Calculated properties

| compound | system | method | mixing energy relative to isostructural W2MoReS8 and W2MoReSe8 sheets [meV atom⁻¹] |
|---|---|---|---|
| W2MoReSe7S | sheet | MACE-MPA-0 (machine-learned potential) | 5.531 |